Calculations on half-Heusler LiInSi with r2SCAN shifted to the HSE06 gap yield a refractive index n (λ → ∞) of 4.07, a high-frequency dielectric constant of 16.6, a RI at 589 nm of 5.25, a photon energy at which the direct absorption coefficient reaches 1 μm⁻¹ of 1.27 eV, a calculated absorption threshold measured from the band-gap energy of 0.74 eV and a photon energy at which the direct absorption coefficient reaches 10 μm⁻¹ of 1.60 eV.
With r2SCAN+rVV10 shifted to the HSE06 gap, we obtain for monoclinic CH8AsN3O4 (P21/c) a refractive index n (λ → ∞) of 1.61, a high-frequency dielectric constant of 2.58, a RI at 589 nm of 1.62, an optical birefringence (λ → ∞) of 0.086, a 589 nm birefringence of 0.091 and an Abbe value of 54.
Calculations on monoclinic C2H5ClCuO4 (P21/c) with r2SCAN+rVV10 shifted to the HSE06 gap yield a refractive index n (λ → ∞) of 1.65, a high-frequency dielectric constant of 2.71, a RI at 589 nm of 1.67, an optical birefringence (λ → ∞) of 0.164, a 589 nm birefringence of 0.179 and an Abbe value of 38.
With r2SCAN+rVV10 shifted to the HSE06 gap, we obtain for RbMgAlSb2 (C2/m) a refractive index n (λ → ∞) of 2.91, a high-frequency dielectric constant of 8.49, a RI at 589 nm of 3.50, an optical birefringence (λ → ∞) of 0.161, a 589 nm birefringence of 0.328 and a photon energy at which the direct absorption coefficient reaches 1 μm⁻¹ of 1.46 eV.
With r2SCAN shifted to the HSE06 gap, we obtain for cubic BaLaMnH6 (F-43m) a refractive index n (λ → ∞) of 2.46, a high-frequency dielectric constant of 6.05, a RI at 589 nm of 2.99, a photon energy at which the direct absorption coefficient reaches 1 μm⁻¹ of 2.06 eV, a calculated absorption threshold measured from the band-gap energy of 0.36 eV and a photon energy at which the direct absorption coefficient reaches 10 μm⁻¹ of 2.43 eV.
With r2SCAN+rVV10 shifted to the HSE06 gap, we obtain for cubic Rb2GeCl6 (Fm-3m) a refractive index n (λ → ∞) of 1.76, a high-frequency dielectric constant of 3.11, a RI at 589 nm of 1.80, an Abbe value of 32, a photon energy at which the direct absorption coefficient reaches 1 μm⁻¹ of 3.82 eV and a calculated absorption threshold measured from the band-gap energy of 0.56 eV.
With r2SCAN shifted to the HSE06 gap, we obtain for monoclinic Na2MgZn2Se4 (C2/m) a refractive index n (λ → ∞) of 2.31, a high-frequency dielectric constant of 5.34, a RI at 589 nm of 2.45, an optical birefringence (λ → ∞) of 0.072, a 589 nm birefringence of 0.100 and a photon energy at which the direct absorption coefficient reaches 1 μm⁻¹ of 2.73 eV.
Calculations on tetragonal Ba2ZnN2 (I4/mmm) with r2SCAN shifted to the HSE06 gap yield a refractive index n (λ → ∞) of 2.47, a high-frequency dielectric constant of 6.11, a RI at 589 nm of 2.72, an optical birefringence (λ → ∞) of 0.653, a 589 nm birefringence of 0.510 and a photon energy at which the direct absorption coefficient reaches 1 μm⁻¹ of 1.57 eV.
With r2SCAN shifted to the HSE06 gap+SOC, we obtain for Cs2PbHg2Te4 (C2/m) a refractive index n (λ → ∞) of 2.96, a high-frequency dielectric constant of 8.78, a RI at 589 nm of 3.62, an optical birefringence (λ → ∞) of 0.295, a 589 nm birefringence of 0.609 and a photon energy at which the direct absorption coefficient reaches 1 μm⁻¹ of 1.21 eV.
Calculations on tetragonal Zr2ON2 (I4/mmm) with r2SCAN shifted to the HSE06 gap yield a refractive index n (λ → ∞) of 2.24, a high-frequency dielectric constant of 5.02, a RI at 589 nm of 2.36, an optical birefringence (λ → ∞) of 0.253, a 589 nm birefringence of 0.346 and an Abbe value of 13.
Calculations on orthorhombic MgCuH3 (Ama2) with r2SCAN shifted to the HSE06 gap yield a refractive index n (λ → ∞) of 2.25, a high-frequency dielectric constant of 5.08, a RI at 589 nm of 2.39, an optical birefringence (λ → ∞) of 0.171, a 589 nm birefringence of 0.225 and a photon energy at which the direct absorption coefficient reaches 1 μm⁻¹ of 3.52 eV.
Calculations on triclinic Sc4Ti3O12 (P1) with r2SCAN shifted to the HSE06 gap yield a refractive index n (λ → ∞) of 2.20, a high-frequency dielectric constant of 4.82, a RI at 589 nm of 2.26, an optical birefringence (λ → ∞) of 0.072, a 589 nm birefringence of 0.080 and an Abbe value of 27.
Calculations on RbAgF4 (I4/mcm) with r2SCAN shifted to the HSE06 gap yield a refractive index n (λ → ∞) of 1.59, a high-frequency dielectric constant of 2.54, a RI at 589 nm of 1.63, an optical birefringence (λ → ∞) of 0.124, a 589 nm birefringence of 0.139 and an Abbe value of 26.
With r2SCAN shifted to the HSE06 gap, we obtain for rhombohedral ordered Rb0.8Na0.2H (R-3m) a refractive index n (λ → ∞) of 1.63, a high-frequency dielectric constant of 2.64, a RI at 589 nm of 1.68, an optical birefringence (λ → ∞) of 0.003, a 589 nm birefringence of 0.006 and an Abbe value of 16.
Calculations on monoclinic LiSrLuS3 (C2/m) with r2SCAN shifted to the HSE06 gap yield a refractive index n (λ → ∞) of 2.25, a high-frequency dielectric constant of 5.07, a RI at 589 nm of 2.35, an optical birefringence (λ → ∞) of 0.057, a 589 nm birefringence of 0.069 and an Abbe value of 17.
With r2SCAN shifted to the HSE06 gap, we obtain for trigonal YSc3C2S2 (P3m1) a refractive index n (λ → ∞) of 3.37, a high-frequency dielectric constant of 11.4, a RI at 589 nm of 3.59, an optical birefringence (λ → ∞) of 0.295, a 589 nm birefringence of 0.335 and a photon energy at which the direct absorption coefficient reaches 1 μm⁻¹ of 1.20 eV.
Calculations on trigonal RbLiRuCl6 (P312) with r2SCAN+rVV10 shifted to the HSE06 gap yield a refractive index n (λ → ∞) of 1.91, a high-frequency dielectric constant of 3.63, a RI at 589 nm of 1.60, an optical birefringence (λ → ∞) of 0.084, a 589 nm birefringence of 0.477 and a photon energy at which the direct absorption coefficient reaches 1 μm⁻¹ of 1.77 eV.
With r2SCAN+rVV10 shifted to the HSE06 gap, we obtain for orthorhombic CrO3 (Pmc21) a refractive index n (λ → ∞) of 2.23, a high-frequency dielectric constant of 4.99, a RI at 589 nm of 2.36, an optical birefringence (λ → ∞) of 0.227, a 589 nm birefringence of 0.282 and an Abbe value of 12. In the lab, CrO3 (Ama2) shows a refractive index of 1.634 (film, at 193 nm).
With r2SCAN shifted to the HSE06 gap, we obtain for triclinic AgPH2S4 (P1) a refractive index n (λ → ∞) of 2.13, a high-frequency dielectric constant of 4.52, a RI at 589 nm of 2.21, an optical birefringence (λ → ∞) of 0.104, a 589 nm birefringence of 0.119 and an Abbe value of 18.
With r2SCAN+rVV10 shifted to the HSE06 gap, we obtain for monoclinic CsTl2ClF2 (P21/m) a refractive index n (λ → ∞) of 1.88, a high-frequency dielectric constant of 3.55, a RI at 589 nm of 1.95, an optical birefringence (λ → ∞) of 0.078, a 589 nm birefringence of 0.098 and an Abbe value of 19.
With r2SCAN+rVV10 shifted to the HSE06 gap, we obtain for tetragonal Cs2CuI2Br4 (I4/mmm) a refractive index n (λ → ∞) of 2.17, a high-frequency dielectric constant of 4.73, a RI at 589 nm of 2.53, an optical birefringence (λ → ∞) of 0.312, a 589 nm birefringence of 0.361 and a photon energy at which the direct absorption coefficient reaches 1 μm⁻¹ of 1.94 eV.
With r2SCAN+rVV10 shifted to the HSE06 gap, we obtain for monoclinic KAgBiCl5 (C2/c) a refractive index n (λ → ∞) of 1.91, a high-frequency dielectric constant of 3.64, a RI at 589 nm of 1.97, an optical birefringence (λ → ∞) of 0.045, a 589 nm birefringence of 0.053 and an Abbe value of 19.
With r2SCAN shifted to the HSE06 gap, we obtain for Li2O2 (P42/mnm) a refractive index n (λ → ∞) of 1.55, a high-frequency dielectric constant of 2.40, a RI at 589 nm of 1.56, an optical birefringence (λ → ∞) of 0.168, a 589 nm birefringence of 0.176 and an Abbe value of 58.
With r2SCAN+rVV10 shifted to the HSE06 gap, we obtain for MgCd2Se2S (Cmc21) a refractive index n (λ → ∞) of 2.28, a high-frequency dielectric constant of 5.20, a RI at 589 nm of 2.44, an optical birefringence (λ → ∞) of 0.007, a 589 nm birefringence of 0.007 and a photon energy at which the direct absorption coefficient reaches 1 μm⁻¹ of 2.51 eV.
Calculations on monoclinic K2Pt(CO3)2 (C2/m) with r2SCAN shifted to the HSE06 gap yield a refractive index n (λ → ∞) of 1.70, a high-frequency dielectric constant of 2.88, a RI at 589 nm of 1.72, an optical birefringence (λ → ∞) of 0.176, a 589 nm birefringence of 0.191 and an Abbe value of 41.
With r2SCAN+U shifted to the HSE06 gap, we obtain for FePtInO6 (P42nm) a refractive index n (λ → ∞) of 3.97, a high-frequency dielectric constant of 15.7, a RI at 589 nm of 2.01, an optical birefringence (λ → ∞) of 0.360, a 589 nm birefringence of 0.076 and a photon energy at which the direct absorption coefficient reaches 1 μm⁻¹ of 0.92 eV.
With r2SCAN shifted to the HSE06 gap, we obtain for CsNa(SH)2 (I4/m) a refractive index n (λ → ∞) of 1.75, a high-frequency dielectric constant of 3.05, a RI at 589 nm of 1.79, an optical birefringence (λ → ∞) of 0.023, a 589 nm birefringence of 0.024 and an Abbe value of 27.
Calculations on trigonal LiCdScCl6 (P-31c) with r2SCAN shifted to the HSE06 gap yield a refractive index n (λ → ∞) of 1.81, a high-frequency dielectric constant of 3.29, a RI at 589 nm of 1.85, an optical birefringence (λ → ∞) of 0.023, a 589 nm birefringence of 0.025 and an Abbe value of 33.
With r2SCAN shifted to the HSE06 gap, we obtain for hexagonal SrZnOTe (P63mc) a refractive index n (λ → ∞) of 2.33, a high-frequency dielectric constant of 5.42, a RI at 589 nm of 2.47, an optical birefringence (λ → ∞) of 0.190, a 589 nm birefringence of 0.262 and an Abbe value of 12.
Calculations on monoclinic DyTm5N6 (C2/m) with r2SCAN shifted to the HSE06 gap yield a refractive index n (λ → ∞) of 2.94, a high-frequency dielectric constant of 8.63, a RI at 589 nm of 3.04, an optical birefringence (λ → ∞) of 0.001, a 589 nm birefringence of 0.015 and a photon energy at which the direct absorption coefficient reaches 1 μm⁻¹ of 1.50 eV.
With r2SCAN+rVV10 shifted to the HSE06 gap, we obtain for triclinic C10H16Li4N2O10 (P-1) a refractive index n (λ → ∞) of 1.59, a high-frequency dielectric constant of 2.53, a RI at 589 nm of 1.60, an optical birefringence (λ → ∞) of 0.114, a 589 nm birefringence of 0.119 and an Abbe value of 62.
Calculations on triclinic BaMo(BO3)2 (P-1) with r2SCAN+U shifted to the HSE06 gap yield a refractive index n (λ → ∞) of 1.91, a high-frequency dielectric constant of 3.64, a RI at 589 nm of 1.97, an optical birefringence (λ → ∞) of 0.189, a 589 nm birefringence of 0.236 and a photon energy at which the direct absorption coefficient reaches 1 μm⁻¹ of 3.30 eV.